Simulation summary

| Compound | Symmetry | Case | Theory | Calculated E_gap (HOMO-LUMO) [eV] |
|---|---|---|---|---|
| ordered Si₀.₅Ge₀.₅ | Cm, monoclinic | point defect Ga_Si (site 4 of 5), substitution level 1/15 | GFN1-xTB (tight binding) | 0.000 |
| 6H-SiC | P6₃mc, hexagonal | point defect N_C (site 2 of 3), dopant: N, 4.17% | r2SCANh | 0.000 |
| In₄Ga₂As₅Sb | P3m1, trigonal | point defect Sb_Ga (q = 0) (next to 4 As), simulation box of 36 atoms | PBE | 0.000 |
| Sc₂AlN₃ | I4/mmm, tetragonal | - | LDA | 0.178 |
| Ge₁₁Si | P1, triclinic | point defect Vac_Ge (q = 0) (site 5 of 11), simulation box of 24 atoms | PBE | 0.000 |
| ordered HgS₀.₅Se₀.₅ | P3m1, trigonal | point defect Sᵢ (q = 0), simulation box of 36 atoms | PBE | 0.000 |
| ordered Cd₀.₂Hg₀.₈Te | F222, orthorhombic | point defect Cu_Hg (site 1 of 2), substitution level 1/12 | r2SCAN+rVV10 | 0.000 |
| laitakarite (Bi₄Se₃) | - | point defect Sb_Bi (next to 6 Se), substitution level 1/16 | PBE+D3(BJ) | 0.036 |